DFT results

At the r2SCAN level, W2Al3Ge [P1] shows a states at the Fermi level of 0.23 per eV per atom.
At the r2SCAN level, Sc6O5N [#12] shows a states at the Fermi level of 0.33 per eV per atom.